At the r²SCAN level, an ordered Cd₀.₂₅Zn₀.₇₅S₀.₇₅Te₀.₂₅(010) slab (space group Cm) (5.9 Å thick) shows an E_vac − E_CBM of 3.39 eV. At the r²SCAN+D4 level, a hexagonal LaBr₃(0001) slab (20.0 Å thick) shows an E_vac − E_CBM of 3.39 eV. According to r²SCAN+rVV10, the (110) surface of ScNbO4 (space group C2/m) (7.4 Å film) has an E_vac − E_CBM of 3.21 eV. According to optB86b-vdW, a sheet of ordered Sn₀.₅Ge₀.₅Se (space group P2₁/m) (number of layers: 1) has an E_vac − E_CBM of 3.54 eV. According to r²SCAN, an ordered Hg₀.₅Zn₀.₅Se(100) slab (space group Pna2₁) (14.3 Å thick) has an E_vac − E_CBM of 4.68 eV. At the HSE06 level, the (112̄0) surface plane of rubidium europium sulfide (RbEuS₂) (space group R3̄m) (8.3 Å thick) shows an E_vac − E_CBM of 3.74 eV. At the PBEsol+D3(BJ)+SOC level, a sheet of Te2Se (space group P63mc) (2 layers) (remark: doubtful) shows an E_vac − E_CBM of 5.54 eV. At the r²SCAN+rVV10 level, the (110) surface plane of lead hafnium oxide (PbHfO₃) (space group C2/m) (7.5 Å thick) shows an E_vac − E_CBM of 2.18 eV. According to HSE03, a Pb₄SnSTe₄(010) slab (space group Cm) (4.6 Å thick) has an E_vac − E_CBM of 3.44 eV. At the PBEsol level, the (11-20) surface of RbCrVCl6 (space group P312) (9.3 Å film) shows an E_vac − E_CBM of 4.78 eV. At the r²SCAN level, the (112̄0) surface plane of lanthanum copper indium oxide (LaCu₂InO₄) (space group P3̄m1) (9.0 Å thick) shows an E_vac − E_CBM of 3.19 eV. According to PBEsol, a Cd₂ZnS₂Te(112̄0) slab (space group P3m1) (4.1 Å thick) has an E_vac − E_CBM of 3.58 eV. According to optB88-vdW, the (110) surface plane of magnesium copper phosphide (MgCuP) (space group F4̄3m) (10.2 Å thick) has an E_vac − E_CBM of 3.48 eV. According to HSE06, a Ca₂NCl(112̄0) slab (space group P6₃/mmc) (3.6 Å thick) has an E_vac − E_CBM of 1.45 eV. At the BEEF-vdW level, a substitutional Se impurity at the F site (SeF) in a sheet of UO₂F₂ (substitution level 1/14) (remark: doubtful: the result may have an error that comes from the set-up or the analysis) shows an E_vac − E_CBM of 7.83 eV. At the HSE06 level, the (11-20) surface of Ga3AlP2Sb2 (space group P3m1) (6.1 Å film) shows an E_vac − E_CBM of 4.43 eV. At the r²SCAN+rVV10 level, a Sr2PbO4-type Mn₂GeO₄(010) slab (9.3 Å thick) (remark: not the ground state) shows an E_vac − E_CBM of 3.71 eV. According to HSE12, the (100) surface plane of potassium sodium phosphide (KNa₂P) (space group Pmmn) (9.8 Å thick) has an E_vac − E_CBM of 2.53 eV. According to r²SCAN, the (100) surface plane of cesium silver chloride (CsAgCl₂) (space group P4/nmm) (7.4 Å thick) has an E_vac − E_CBM of 2.54 eV. At the HISS level, the (100) surface of Rb2VCl3F (space group Immm) (6.3 Å film) (remark: not the ground state) shows an E_vac − E_CBM of 1.28 eV. According to PBEsol+SOC, an InAl₂AsSb₂(010) slab (space group Imm2) (12.9 Å thick) has an E_vac − E_CBM of 4.23 eV. At the r²SCAN level, an ordered Sn₀.₂₅Si₀.₂₅Ge₀.₅(101̄0) slab (space group P3̄m1) (H-passivated thin film, t = 10.7 Å) shows an E_vac − E_CBM of 3.91 eV. According to HSE12, the (110) surface of In6HgTe4 (space group P-1) (4.0 Å film) (remark: doubtful: this k-mesh is coarse for a metal) has an E_vac − E_CBM of 3.99 eV. At the N12-SX level, a GaAl₂PSb₂(100) slab (space group Imm2) (4.2 Å thick) shows an E_vac − E_CBM of 3.31 eV. According to PBEsol, the (100) surface plane of cesium nickel hydride (Cs₂NiH₄) (space group I4/mmm) (12.2 Å thick) has an E_vac − E_CBM of 1.81 eV. According to BEEF-vdW, the (010) surface of Sr2HgAsSb (space group Cmc21) (16.7 Å film) has an E_vac − E_CBM of 2.78 eV. At the HSE06 level, a Pb₃Sn₂S₃Se₂(110) slab (space group I4mm) (5.9 Å thick) shows an E_vac − E_CBM of 2.73 eV. At the HSE06+D3(BJ) level, a sheet of Bi2Sb3GaTe9 (space group Cm) (2 layers) (remark: doubtful: this k-mesh is coarse for a metal) shows an E_vac − E_CBM of 4.70 eV. According to PBEsol, the (010) surface plane of niobium telluride (Nb₂Te₃) (space group P2₁/m) (5.4 Å thick) has an E_vac − E_CBM of 4.63 eV. According to HISS, a sheet of cobalt chloride (CoCl₃) (space group C2/m) (2-layer) has an E_vac − E_CBM of 4.81 eV. According to PBEsol, the (11-20) surface of NiF3 (space group R-3) (4.8 Å film) has an E_vac − E_CBM of 8.15 eV. According to PBEsol, the (100) surface of BaAl2S4 (space group I422) (11.5 Å film) has an E_vac − E_CBM of 2.69 eV.